Calculated properties

DFT (LDA) gives Pb₅STe₄ [C2/m, no. 12] (remark: doubtful) a CBM effective mass of 0.12 m0.
DFT-r2SCAN predicts that α-CsSnI3 [Pm-3m] (-2% uniaxial strain along [001]) (remark: doubtful) has a strain energy E_s of 2.745 meV/atom.
DFT-HSE06 predicts that KYSTe [R3m, no. 160] has a computed smallest valence-to-conduction band gap at the same k-point of 2.997 eV.
DFT-PBEsol gives Cd₂NF [R-3m, no. 166] (+0.5% [0001] uniaxial strain) a N(E) within ~0.2 eV of E_F of 0.160 states/eV per atom and a mean Fermi velocity ⟨v_F⟩ of 2.325 10⁵ m/s.
rSCAN predicts that Zr₂TiS₃Se₃ [P3m1, no. 156] (remark: doubtful: the gap is so narrow that the bands may be inverted) has a direction-averaged hole mass m_h (harmonic mean) of 0.495 m0.
HSE06@PBE gives HfZr3O8 [Pm] (-2.4% biaxial strain in the (001) plane) a computed smallest valence-to-conduction band gap at the same k-point of 6.286 eV.
PET-MAD-S 1.6 (machine-learned potential) predicts that In₈N₇As [Cm, no. 8] has a minimum optical phonon frequency ω_min at the Γ point (imaginary modes negative) of 46.34 cm⁻¹.
DFT-PBEsol predicts that EuIn₂Al₂ [Imm2, no. 44] has a cell volume per atom of 23.7 A^3/atom.
DFT (LDA) gives InAlN₂ [Pmc2₁, no. 26] (biaxially strained by +2.4% in the (001) plane) a strain energy E_s of 14.87 meV/atom and an average in-plane normal stress (+ tensile, − compressive) of 7.666 GPa.
DFT-PBE gives HfSiC2 [P3m1] a computed VBM–CBM gap of 1.07 eV.
DFT-r2SCAN predicts that Zn₃S₂Se [P3m1, no. 156] (biaxially strained by +3% in the (0001) plane) has a cell volume per atom of 21.4 A^3/atom.
optB86b-vdW predicts that SnGeS₃Se [P1, no. 1] ((001) in-plane biaxial strain of +3%, no out-of-plane cell relaxation) has a CBM effective mass of 0.39 m0.
GW (G0W0 from PBE) predicts that Na2HfMoO6 [R3] has a computed smallest valence-to-conduction band gap at the same k-point of 3.058 eV.
SevenNet-l3i5 (machine-learned potential) predicts that NbWCo₄ [P-6m2, no. 187] ([0001]–[1-100] shear strain: +1.2%) has a strain energy E_s of 0.315 meV/atom and a shear stress of 0.682 GPa.
DFT (LDA) predicts that Ge₂SbAlTe₅ [P3m1, no. 156] (P3m1-ordered, unlike-pair fraction 40%) (remark: doubtful: it includes the strain energy of another functional's geometry) has a ΔE relative to the P3m1 ordered structure (20% unlike pairs) of 12.74 meV/atom.
DFT-PBEsol gives La₃NaAu₂O₆ [C2/m, no. 12] (remark: doubtful) a CBM effective mass of 1.12 m0.
SevenNet-0 (machine-learned potential) gives Sc2LaAlO6 [R3] a compression modulus of 161 GPa.
PET-OMat-S (machine-learned potential) gives CdSnSeTe [R3m, no. 160] a minimum optical phonon frequency ω_min at the Γ point (imaginary modes negative) of 55.72 cm⁻¹.
PBE+D3(BJ) gives ZrTiCl₈ [P2, no. 3] (biaxially strained by +0.5% in the (001) plane) a strain energy E_s of -0.011 meV/atom and an average in-plane normal stress (+ tensile, − compressive) of 0.183 GPa.
PET-OMAD-S (machine-learned potential) gives In₅Ga₃O₁₂ [P1, no. 1] (biaxially strained by -1% in the (001) plane) a strain energy E_s of 1.788 meV/atom and an average in-plane normal stress (+ tensile, − compressive) of -2.545 GPa.
MACE-MPA-0 (machine-learned potential) predicts that Bi2IrMnO6 [P4mm] (remark: doubtful: it relaxed to a cell whose proportions differ from the given one's by over 8%) has a cell volume per atom of 14.2 A^3/atom.
DFT-PBE gives HgZnO₂ [R3m, no. 160] a computed VBM–CBM gap of 0.00 eV.
DFT-PBEsol gives Co₆Pd [C2/m, no. 12] (biaxially strained by +1.2% in the (001) plane) a net magnetization of 1.47 μ_B/atom.
DFT-PBEsol predicts that Al₂AsN [Cm, no. 8] has a ρ of 3.842 g/cm³, a mean nearest-neighbour distance of 2.043 angstrom, an a-axis length of 6.198 angstrom, a b of 10.55 angstrom, a unit-cell parameter c of 5.667 angstrom and a conventional unit-cell parameter β of 90.28 °.
DFT (LDA) predicts that GeSc₂Te₄ [R-3m, no. 166] has an elastic constant C33 of 56.87 GPa and an elastic constant C44 of 17.52 GPa.
PET-OMat-S (machine-learned potential) gives WMo₃N₄ [P2/m, no. 10] (+0.5% [010] uniaxial strain) a cell volume per atom of 10.1 A^3/atom.
DFT (LDA) predicts that Au5In [Pmm2] has a formation energy of -0.04 eV per atom.
DFT-PBEsol gives Ni₄Cd₃Ge₃ [P2/m, no. 10] (at 10 GPa) an a-axis length of 4.998 angstrom, a b of 3.950 angstrom, a unit-cell parameter c of 7.248 angstrom, a ρ of 9.166 g/cm³, a mean nearest-neighbour distance of 2.388 angstrom and a d_min(Cd–first shell) of 2.513 angstrom.
DFT-PBE gives Al₃TaO₇ [C222₁, no. 20] (remark: doubtful: it includes the strain energy of another functional's geometry) a formation energy of -2.53 eV per atom.
DFT-PBEsol predicts that Ga₃AlN₂P₂ [P3m1, no. 156] ((11-20) in-plane biaxial strain of +2%, no out-of-plane cell relaxation) has a mean nearest-neighbour distance of 2.069 angstrom, a d_min(P–first shell) of 2.278 angstrom and a longest P bond length in the first coordination shell of 2.398 angstrom.
DFT-PBE predicts that Zn₆S₅Te [Cm, no. 8] (+2% [100] uniaxial strain) has a CBM effective mass of 0.15 m0.
DFT-PBE gives L21 Ni₂MnIn an a-axis length of 6.062 angstrom, a ρ of 8.562 g/cm³ and a mean nearest-neighbour distance of 2.625 angstrom. Experiment gives it a = 6.07 Å (Cu2MnAl type).